interstitial oxygen in amorphous indium gallium zinc oxide (In:Ga:Zn = 2:1:2), at a site where it rests at charge 0 as a peroxide ion, with O bonded to Zn at 2.00 Å, In at 2.14 Å, and O bonded to Zn at 1.93 Å, In at 2.27 Å, Fermi level at the conduction band minimum, against ½O2 by HISS (remark: a learned potential made the glass; not checked against measurements, and a related check on crystals missed; one site in one model; includes a lasting rearrangement of the glass) → formation energy (charge -2) -0.99 eV
polar orthorhombic (Pca21) HfO2 with Mg on 3.12% of the cation sites and W on 3.12% of the cation sites, stress-free, one quasi-random Hf30MgWO64 cell by r2SCAN meta-GGA (remark: not checked against measurements) → mean optical permittivity 4.75